DFT results

formula & symmetry & system & functional & calculated bandgap energy [eV] \\
\hline
L12 MnPt3 & #221 & under biaxial strain of +2% in the (111) plane & HSE12s & 0.0 \\
Ba2GaNbO6 & Fm-3m & -1.5% biaxial strain in the (111) plane & TASK & 4.2 \\